compound, space group, method, density of states within about 0.2 eV of the Fermi level [states/eV per atom]
Ba4CaZn, P4/mmm, DFT-LDA, 1.498